Calculated properties

## RbCuVS4 (space group I-4)
r2SCAN meta-GGA results
net magnetization: 0.06 μB/atom